First-principles data

MgInGaSnP4 (I-4, no. 82) | HSE | computed least direct gap 1.96 eV | computed band gap with spin-orbit coupling 1.94 eV | density 3.93 g/cm³ | energy above competing phases 12 meV/atom
AcSn3 (110) surface (Pm-3m, no. 221) | LDA | work function 3.90 eV
BiTeF (101) surface (P4/nmm, no. 129) | r²SCAN | ionization potential 5.92 eV
Au3PS4 (I-42m, no. 121) | HSE | computed least direct gap 0.99 eV | density 7.36 g/cm³ | energy above competing phases 204 meV/atom
Ag2ZnGeTe4 (I-4, no. 82), temperature: 300 | Boltzmann equation in r2SCAN+rVV10 | mean lattice thermal conductivity at 300 K by the Boltzmann equation in r2SCAN 1.24 W/(m K) | lattice thermal conductivity in its worst direction at 300 K by the Boltzmann equation in r2SCAN 1.24 W/(m K) | ratio of the best direction's lattice thermal conductivity to the worst's at 300 K by the Boltzmann equation in r2SCAN 1.00 | mean width of the phonons, as a share of their frequency, at 300 K by the Boltzmann equation in r2SCAN 3.97 % | share of the lattice thermal conductivity that is tunnelling between modes at 300 K by the Boltzmann equation in r2SCAN 7.20 %
TaRu7 (P-6m2) | the bands' velocities (r2SCAN, with PBEsol's spin-orbit correction) | plasma energy in r2SCAN, with any correction for spin-orbit coupling 5.70 eV
Rb2Li2HgCdS4 (P-4m2) | r²SCAN | volume 24.4 Å³ per atom
MgNiP2O7 (Cc, no. 9) | r2SCAN+U | density 3.60 g/cm³ | energy above competing phases 20 meV/atom
Cs4Re2O9 (P4/n, no. 85) | r2SCAN0 | net magnetic moment 0.00 μB per atom
Mn3Ni2Cu (P-3m1, no. 164) | r²SCAN | density 7.61 g/cm³ | cohesive energy 4.00 eV/atom | states at Fermi level 0.483 per eV per atom
Lu4Zr3O12 (P-1, no. 2) | r2SCAN+rVV10 | computed band gap 4.57 eV
CaBi2O4 (R-3m) | HSE06+D3 | net magnetic moment 0.00 μB per atom
MnAlSi (001) surface (P4/nmm, no. 129) | r²SCAN | surface energy 1.67 J/m²
Mg3Hf5N8 (R-3m, no. 166) | r²SCAN | least plasma energy over polarisations 4.70 eV | ratio of the second-greatest to the greatest of the three principal plasma energies 1 | share of sunlight that a flat surface absorbs 52 % | transmittance of daylight through a film 200 nm thick 35 % | plasmonic quality −ε1/ε2 at 555 nm 0.00 | reflectance at 555 nm 4 %
MoGe (P213, no. 198) | r²SCAN | shear modulus 116 GPa | Young's modulus 291 GPa
aurous chloride (F-43m, no. 216) | r2SCAN+rVV10 | net magnetic moment 0.00 μB per atom